Calculated properties

Ba2V2Se5 (space group P-1); r2SCAN; ρ: 5.15 g/cm^3; energy relative to competing phases: 71 meV/atom; atomisation energy per atom: 4.44 eV per atom; Fermi-level density of states: 0.22 per eV per atom
CsRb2In6 (space group P4/mmm); r2SCAN; calculated band gap E_g: 0.00 eV
potassium nickel arsenide (K2NiAs2) (space group Cmcm), (010) facet, non-spin-polarized; r2SCAN; ionization potential (IP): 1.32 eV
BaSrPb2Sn2 (space group P2/m); r²SCAN+rVV10; total magnetic moment per atom: 0.00 Bohr magnetons per atom
vanadium nickel carbide (VNiC) (space group Pmma); r2SCAN (remark: the magnetic order is undecided); total magnetic moment per atom: 0.22 Bohr magnetons per atom
scandium tungsten germanide (ScWGe2) (space group Immm); r2SCAN; ΔE_f: -0.39 eV per atom
Y2Sr2CP2 (space group Pnma); r2SCAN; total magnetic moment per atom: 0.00 Bohr magnetons per atom
CsPt2Al intermetallic (space group I-42d), (310) facet; r2SCAN; E_surf: 0.05 J/m2
NiAs2S4 (space group P21/c); r²SCAN+rVV10; calculated band gap E_g: 0.58 eV
cadmium bromide (CdBr2) (space group I41/amd), non-spin-polarized; r²SCAN+rVV10; volume: 29.7 A^3/atom
nickel beryllium silicide (Ni2BeSi) (space group P21); r2SCAN; ΔE_f: -0.52 eV per atom
nickel molybdenum sulfide (NiMo6S8) (space group P-1); r2SCAN; ρ: 5.53 g/cm^3; energy relative to competing phases: 82 meV/atom; atomisation energy per atom: 4.84 eV per atom; Fermi-level density of states: 0.58 per eV per atom